DFT results

aqueous [Ni(NH3)5(H2O)]²⁺, octahedral, triplet by ωB97M-V/SMD//B3LYP-D4 with no outer waters → intrinsic atomic orbital partial charge on nickel 1.32 e, avg. IAO charge per bound NH3 0.12 e, intrinsic atomic orbital (IAO) charge of the aqua ligand 0.07 e, IAO partial charge of the most positively charged hydrogen atom 0.425 e, Ni spin population 1.72
[Ni(C9H6NO)(H2O)4]⁺(aq), octahedral, triplet, ligand bound by 1 phenolic O and 1 ring N; ligand, in any protonation state: 8-hydroxyquinolinate by ωB97M-V/SMD//B3LYP-D4 with no outer waters → intrinsic atomic orbital partial charge on nickel 1.37 e, intrinsic atomic orbital charge on the 8-hydroxyquinolinate ligand -0.71 e, mean IAO partial charge on the H₂O ligands 0.09 e, IAO partial charge of the most positively charged hydrogen atom 0.433 e, Ni spin population 1.75
aqueous [Ni(OH)3(H2O)3]⁻, distorted octahedral, triplet by ωB97M-V/SMD//B3LYP-D4 with no outer waters → intrinsic atomic orbital partial charge on nickel 1.36 e, IAO charge per coordinated OH group (avg.) -0.76 e, mean IAO partial charge on the H₂O ligands -0.03 e, IAO partial charge of the most positively charged hydrogen atom 0.416 e, Ni spin population 1.76
[Ni(NO3)(H2O)5]⁺(aq), octahedral, triplet, ligand bound by 1 O; ligand, in any protonation state: nitrate by ωB97M-V/SMD//B3LYP-D4 with no outer waters → intrinsic atomic orbital partial charge on nickel 1.41 e, NO3 ligand charge (IAO) -0.84 e, mean IAO partial charge on the H₂O ligands 0.09 e, IAO partial charge of the most positively charged hydrogen atom 0.436 e, Ni spin population 1.78
[Ni(C2H4NO2)2(H2O)2] in water, octahedral, triplet, ligand bound by 2 amine N and 2 carboxyl O; ligand, in any protonation state: glycinate by ωB97M-V/SMD//B3LYP-D4 with no outer waters → intrinsic atomic orbital partial charge on nickel 1.34 e, mean intrinsic atomic orbital charge per glycinate ligand -0.75 e, mean IAO partial charge on the H₂O ligands 0.08 e, IAO partial charge of the most positively charged hydrogen atom 0.429 e, Ni spin population 1.74
[Ni(C2O4)(H2O)4] in water, octahedral, triplet, ligand bound by 2 carboxyl O; ligand, in any protonation state: oxalate by ωB97M-V/SMD//B3LYP-D4 with no outer waters → intrinsic atomic orbital partial charge on nickel 1.39 e, intrinsic atomic orbital charge on the oxalate ligand -1.74 e, mean IAO partial charge on the H₂O ligands 0.09 e, IAO partial charge of the most positively charged hydrogen atom 0.434 e, Ni spin population 1.77
aqueous [Ni(C4H4O4)(H2O)5], octahedral, triplet, ligand bound by 1 carboxyl O; ligand, in any protonation state: succinate by ωB97M-V/SMD//B3LYP-D4 with no outer waters → intrinsic atomic orbital partial charge on nickel 1.39 e, intrinsic atomic orbital charge on the succinate ligand -1.59 e, mean IAO partial charge on the H₂O ligands 0.04 e, IAO partial charge of the most positively charged hydrogen atom 0.433 e, Ni spin population 1.78
[Ni(NO3)3(H2O)3]⁻(aq), octahedral, triplet, ligand bound by 3 O; ligand, in any protonation state: nitrate by ωB97M-V/SMD//B3LYP-D4 with no outer waters → intrinsic atomic orbital partial charge on nickel 1.39 e, mean q_IAO per NO3 ligand -0.84 e, mean IAO partial charge on the H₂O ligands 0.04 e, IAO partial charge of the most positively charged hydrogen atom 0.429 e, Ni spin population 1.77
aqueous [Ni(C4H2O4)(H2O)5], octahedral, triplet, ligand bound by 1 carboxyl O; ligand, in any protonation state: maleate by ωB97M-V/SMD//B3LYP-D4 with no outer waters → intrinsic atomic orbital partial charge on nickel 1.39 e, intrinsic atomic orbital charge on the maleate ligand -1.61 e, mean IAO partial charge on the H₂O ligands 0.04 e, IAO partial charge of the most positively charged hydrogen atom 0.434 e, Ni spin population 1.77
[Ni(NH3)3(OH)(H2O)2]⁺(aq), oct., spin mult. 3 by ωB97M-V/SMD//B3LYP-D4 with no outer waters → intrinsic atomic orbital partial charge on nickel 1.33 e, avg. IAO charge per bound NH3 0.13 e, net IAO charge on coordinated hydroxide -0.72 e, mean IAO partial charge on the H₂O ligands 0.00 e, IAO partial charge of the most positively charged hydrogen atom 0.417 e, Ni spin population 1.73
[Ni(CO3)(H2O)4] in water, distorted octahedral, triplet, ligand bound by 2 O; ligand, in any protonation state: carbonate by ωB97M-V/SMD//B3LYP-D4 with no outer waters → intrinsic atomic orbital partial charge on nickel 1.37 e, CO3 ligand charge (IAO) -1.72 e, mean IAO partial charge on the H₂O ligands 0.09 e, IAO partial charge of the most positively charged hydrogen atom 0.434 e, Ni spin population 1.75
[Ni(C3H4N2)(OH)(H2O)4]⁺(aq), octahedral, triplet, ligand bound by 1 ring N, protonated at ring N; ligand, in any protonation state: imidazole by ωB97M-V/SMD//B3LYP-D4 with no outer waters → intrinsic atomic orbital partial charge on nickel 1.37 e, intrinsic atomic orbital charge on the imidazole ligand 0.13 e, net IAO charge on coordinated hydroxide -0.76 e, mean IAO partial charge on the H₂O ligands 0.06 e, IAO partial charge of the most positively charged hydrogen atom 0.430 e, Ni spin population 1.77
Ni(C6H5N3)(H2O)5²⁺ (aq), octahedral, triplet, ligand bound by 1 ring N, protonated at ring N; ligand, in any protonation state: benzotriazole by ωB97M-V/SMD//B3LYP-D4 with no outer waters → intrinsic atomic orbital partial charge on nickel 1.39 e, intrinsic atomic orbital charge on the benzotriazole ligand 0.14 e, mean IAO partial charge on the H₂O ligands 0.09 e, IAO partial charge of the most positively charged hydrogen atom 0.435 e, Ni spin population 1.77